| compound | system | method | remark | result |
|---|---|---|---|---|
| cubic diamond (Fd-3m) with 0.781% substitution of C by Sb (dopant density 1.4×10²¹ cm⁻³) | without spin-orbit coupling, periodic arrangement of neutral dopant atoms, undoped bulk r2SCAN cell dimensions | HSE06 on r2SCAN geometries | this method missed its lab check | electron optical mass (pristine host, rigid-band model, same carrier concentration) 0.404 m0; unscreened plasma energy of the undoped host in the rigid-band approximation at the same electron concentration 2.18 eV |
| cubic SrTiO$_{3}$ (Pm-3m) doped with La on 3.7% of the Sr sites (6.2×10²⁰ cm⁻³) | without spin-orbit coupling, periodic arrangement of neutral dopant atoms, undoped bulk r2SCAN cell dimensions | TASK on r2SCAN geometries | the same calculation in HSE06 missed its lab check; forms that distort the whole host were lower | electron optical mass (pristine host, rigid-band model, same carrier concentration) 0.748 m0; unscreened plasma energy of the undoped host in the rigid-band approximation at the same electron concentration 1.07 eV |
| 2H-WSe2 (P63/mmc) with Cl on 1.56% of the Se sites (5.0×10²⁰ cm⁻³) | bulk layered crystal, periodic array of neutral dopants, at the undoped r2SCAN+rVV10 lattice, no spin-orbit coupling | LAK on r2SCAN+rVV10 geometries | the same calculation in HSE06 missed its lab check | electron optical mass (pristine host, rigid-band model, same carrier concentration) 0.557 m0; unscreened plasma energy of the undoped host in the rigid-band approximation at the same electron concentration 1.12 eV |
| heavily carbon-doped BAs (F-43m, 2.3×10²¹ dopant atoms/cm³ on 6.25% of the boron sites) | without spin-orbit coupling, periodic arrangement of neutral dopant atoms, undoped bulk r2SCAN cell dimensions | LAK on r2SCAN geometries | the same calculation in HSE06 missed its lab check | electron optical mass (pristine host, rigid-band model, same carrier concentration) 0.419 m0; unscreened plasma energy of the undoped host in the rigid-band approximation at the same electron concentration 2.74 eV |
| crystalline GaAlAs$_{2}$ (P-4m2) with 6.8×10²⁰ cm⁻³ of Si impurities at 3.12% As-site occupancy | periodically doped ordered alloy, neutral impurities, r2SCAN cell parameters from before doping, excluding SOC | TASK on r2SCAN geometries | the same calculation in HSE06 missed its lab check | optical mass m$_{opt}$ of the pristine host in the rigid-band approximation (RBA) at equivalent hole doping 0.479 m0; unscreened plasma energy of the undoped host in the rigid-band approximation at the same hole concentration 1.40 eV |
| C-substituted AlAs (F-43m, 1.56% C occupancy on the As site, 3.4×10²⁰ cm⁻³) | without spin-orbit coupling, periodic arrangement of neutral dopant atoms, undoped bulk r2SCAN cell dimensions | r²SCAN | the same calculation in HSE06 missed its lab check | optical mass m$_{opt}$ of the pristine host in the rigid-band approximation (RBA) at equivalent hole doping 0.539 m0; unscreened plasma energy of the undoped host in the rigid-band approximation at the same hole concentration 0.935 eV |
| BP (F-43m) with C on 1.56% of the B sites (6.7×10²⁰ cm⁻³) | periodic array of neutral dopants, at the undoped r2SCAN lattice, no spin-orbit coupling | TASK on r2SCAN geometries | the same calculation in HSE06 missed its lab check | electron optical mass (pristine host, rigid-band model, same carrier concentration) 0.352 m0; unscreened plasma energy of the undoped host in the rigid-band approximation at the same electron concentration 1.62 eV |
| Si (Fd-3m) with In on 0.781% of the Si sites (3.9×10²⁰ cm⁻³) | periodic array of neutral dopants, at the undoped r2SCAN lattice, no spin-orbit coupling | r²SCAN | the same calculation in HSE06 missed its lab check | optical mass m$_{opt}$ of the pristine host in the rigid-band approximation (RBA) at equivalent hole doping 0.343 m0; unscreened plasma energy of the undoped host in the rigid-band approximation at the same hole concentration 1.25 eV |